DFT results

1. adsorbed H$_{2}$ on the aluminum-terminated (110) surface of Al$_{3}$Ta already bearing 3.6 N(CH$_{3}$)$_{2}$ per square nanometer, A = 1.4 nm²: rev-vdW-DF2 internal H-H bond length of the adsorbate 0.75 Å
2. H$_{2}$ adsorbed on the (211) face of rhodium with an existing adlayer of 2.2 EtCp/nm², A = 1.78 nm²: rev-vdW-DF2 (remark: it may split as it lands; the search may have missed a lower arrangement of the layer) internal H-H bond length of the adsorbate 0.76 Å
3. H$_{2}$ on the Si-terminated IrSi(011) surface (axes b < a < c) with a precoverage of 12.7 H per nm², A = 1.57 nm²: rev-vdW-DF2 internal H-H bond length of the adsorbate 0.75 Å
4. H$_{2}$ adsorbed on Ir(111) with an N precoverage of 5.8 nm⁻², A = 1.03 nm²: rev-vdW-DF2 (remark: a stray imaginary mode, so a lower structure may lie near) internal H-H bond length of the adsorbate 0.75 Å